Computed values

crystal	symmetry	system	theory	work function [eV]
NdZnSn	P6$_{3}$/mmc	(10$\bar{1}$4)-oriented surface, top layer Zn, then Sn, Sn, Zn and 4 Nd	DFT-r2SCAN	3.93